We ran r²SCAN+rVV10 on MoS₂(0001) [R3m] on a Ga₂AsP(112) [P4̄m2] [zincblende (110)] substrate and found that its ideal work of separation (W_sep) is 0.26 J/m^2, its shortest interfacial contact distance is 3.44 Å and its potential step due to the interface dipole is 0.11 eV.
We ran r²SCAN+rVV10 on Ba(110)/Mo₂C(110) and found that its separation work is 2.17 J/m^2, its work of adhesion (limited to the metal's work of cohesion) is 0.80 J/m^2, its contact angle (CA) is 0 degrees and its interfacial separation is 2.17 Å.
We ran r²SCAN+rVV10 on Ni₃Si(110) [Pm3̄m] on a TaN(101̄1) [P6̄2m] substrate and found that its ideal work of separation (W_sep) is 3.92 J/m^2, its shortest interfacial contact distance is 1.82 Å and its contact potential difference (CPD) is 0.44 eV.
We ran r²SCAN+rVV10 on I4/mmm NbPd3(101) on F-43m BP(110) (remark: this method failed a lab check: work of separation) and found that its ideal work of separation (W_sep) is 3.67 J/m^2.
When the Re(0001)/single-layer α-In₂Se₃ (tetrahedral In down) contact is calculated with r²SCAN+rVV10 with HSE06 band edges (remark: the sheet didn't stay whole; this method failed a lab check: a barrier's change between two contacts, against spectra), the n-type Schottky barrier is -0.014 eV and the p-type Schottky barrier is 1.552 eV.
We ran r²SCAN with hybrid band edges on an a-Y₀.₅Zr₀.₅O₁.₂₇N₀.₃₂/GaN gate stack (remark: a learned potential made the glass) and found that its valence-edge offset (barrier for holes) is 0.112 eV.
When La₂O₃(0001) [P3̄m1] on a SrAgP(0001) [P6₃/mmc] substrate is calculated with r²SCAN+rVV10, the ideal work of separation (W_sep) is 0.70 J/m^2, the shortest interfacial contact distance is 2.45 Å and the potential step due to the interface dipole is 0.79 eV.
When BaMg₂Sb₂(101̄1) [P3̄m1] on a Te₂SO₇(010) [Pmn2₁] substrate is calculated with r²SCAN+rVV10, the ideal work of separation (W_sep) is 0.30 J/m^2, the shortest interfacial contact distance is 2.05 Å and the potential step due to the interface dipole is -1.03 eV.